DFT results

antiferrodistortive SrTiO3, Al_Ti-H_i, charge +1, spin 1/2, about C1 symmetry, nucleus: H with 1 O at 0.97 Å and 2 Sr at 2.44 to 2.46 Å, part of the defect, 2.55 Å from the atom with the most spin; DD-PBE0 on HSE06 geometries (remark: some of the distortion may be the host's own); ¹H Fermi contact coupling 0.62 MHz; ¹H anisotropic hyperfine constant b (A∥ = a + 2b) 4.48 MHz; Voronoi atomic spin population ρ -0.004 electrons
3C-SiC [F-43m], P_Si-H_i, 3C polytype, charge +1, spin 1/2, about C3v symmetry, nucleus: H with 1 C at 1.09 Å and 1 P at 1.72 Å, part of the defect, 1.72 Å from the atom with the most spin; PBEsol on HSE06 geometries (remark: this charge is never the stable one); ¹H Fermi contact coupling -4.05 MHz; ¹H anisotropic hyperfine constant b (A∥ = a + 2b) 10.5 MHz; Voronoi atomic spin population ρ 0.035 electrons
monoclinic ZrO2 [P21/c], Y on Zr's site next to interstitial H, charge -1, spin 1/2, about C1 symmetry, nucleus: H with 1 O at 0.98 Å and 1 Zr at 2.35 Å, part of the defect, 2.35 Å from the atom with the most spin; DFT-HSE06 (remark: this charge is never the stable one); ¹H Fermi contact coupling 7.60 MHz; ¹H anisotropic hyperfine constant b (A∥ = a + 2b) 2.45 MHz; Voronoi atomic spin population ρ 0.011 electrons; PAW-sphere s spin population of the atom 0.002 electrons
cubic Y2O3, Al_Y-H_i, charge +2, spin 1/2, on the Y site with 6 O at a mean 2.28 Å, about C1 symmetry, nucleus: H with 1 O at 0.98 Å and 2 Y at 2.74 Å, part of the defect, 3.6 Å from the atom with the most spin; DD-PBE0 on HSE06 geometries; ¹H Fermi contact coupling -0.33 MHz; ¹H anisotropic hyperfine constant b (A∥ = a + 2b) 1.56 MHz; Voronoi atomic spin population ρ 0.000 electrons
θ-Al2O3 [C2/m], F on O's site next to interstitial H, charge -1, spin 1/2, on the O site with 3 Al at a mean 1.83 Å, about C1 symmetry, nucleus: H with 2 Al at 1.65 to 1.66 Å, part of the defect, 2.86 Å from the atom with the most spin; DFT-HSE06 (remark: this charge is never the stable one); ¹H Fermi contact coupling 10.7 MHz; ¹H anisotropic hyperfine constant b (A∥ = a + 2b) 4.26 MHz; Voronoi atomic spin population ρ 0.032 electrons; PAW-sphere s spin population of the atom 0.003 electrons; PAW-sphere p spin population of the atom 0.001 electrons